At the DFT-PBEsol level, Mg2MoC2F in P-6m2 (on the lattice of Mg2MoN2F) shows a mean distance to the nearest neighbour of 2.007 Å and a mean distance from the C site to its 6 nearest neighbours of 2.134 Å.
According to DFT-PBE, Al1 Lu1 O8 Ta2 in P2 (in the LuScTa2O8 lattice) has a mean distance to the nearest neighbour of 1.990 Å and a mean distance from the Al site to its 6 nearest neighbours of 2.043 Å.
At the DFT-PBEsol level, La1 Nb1 O8 Ta1 Y1 in P2 (+1.5% (001) biaxial strain, out-of-plane dimension fixed) shows a mean distance to the nearest neighbour of 1.996 Å, a shortest distance from La to its first shell of neighbours of 2.398 Å and a longest distance from La to its first shell of neighbours of 2.631 Å.
At the DFT-PBEsol level, Ge2 N2 O1 in Cmc21 (+1% (001) biaxial strain, out-of-plane dimension fixed) shows a mean distance to the nearest neighbour of 1.794 Å, a shortest distance from O to its first shell of neighbours of 1.771 Å and a longest distance from O to its first shell of neighbours of 1.771 Å.
At the DFT-PBE level, Cr1 Mo1 Ni2 in P4/mmm (+2.4% (001) biaxial strain, out-of-plane dimension fixed) (remark: doubtful) shows a mean distance to the nearest neighbour of 2.557 Å, a shortest distance from Mo to its first shell of neighbours of 2.612 Å and a longest distance from Mo to its first shell of neighbours of 2.731 Å.
According to DFT-PBE, In1 N2 Sc1 in C2/m (in the YScN2 lattice) has a mean distance to the nearest neighbour of 2.329 Å and a mean distance from the In site to its 6 nearest neighbours of 2.390 Å.
According to DFT-PBEsol, zinc orthostannate in Pbam (in the Cd2SnO4 lattice) has a mean distance to the nearest neighbour of 2.048 Å and a mean distance from the Zn site to its 6 nearest neighbours of 2.454 Å.
According to DFT-PBEsol, tetragonal SrHfO3 in I4/mcm (-2.25% biaxial strain in the (001) plane, other dimensions held) has a mean distance to the nearest neighbour of 2.144 Å, a shortest distance from Sr to its first shell of neighbours of 2.533 Å and a longest distance from Sr to its first shell of neighbours of 2.793 Å.
According to DFT-PBEsol, In2 La1 Ni1 in Cmmm (strained +1.5% in shear between [001] and [100]) has a mean distance to the nearest neighbour of 2.737 Å, a shortest distance from In to its first shell of neighbours of 2.502 Å and a longest distance from In to its first shell of neighbours of 2.796 Å.
According to DFT-PBEsol, Pd1 Pt1 V6 in Pm-3 (+1.5% (001) biaxial strain, out-of-plane dimension fixed) has a mean distance to the nearest neighbour of 2.457 Å, a shortest distance from Pd to its first shell of neighbours of 2.670 Å and a longest distance from Pd to its first shell of neighbours of 2.696 Å.
According to DFT-PBE, an atomically thin sheet of GST124 (ε_biax = -2% in plane) has a mean distance to the nearest neighbour of 2.961 Å, a height between the outermost atoms of 11.33 Å, a shortest distance from Ge to its first shell of neighbours of 2.805 Å and a longest distance from Ge to its first shell of neighbours of 2.805 Å.
At the DFT-PBE level, Ga2 Ni3 Sn2 in Cm (uniaxially strained by +2% along [100], zero transverse strain) shows a mean distance to the nearest neighbour of 2.525 Å, a shortest distance from Ni to its first shell of neighbours of 2.493 Å and a longest distance from Ni to its first shell of neighbours of 2.822 Å.